Simulation summary

Within G0W0@r2SCAN, orthorhombic VInO4 [Cmcm] is found to have a calculated G0W0 band gap of 5.35 eV.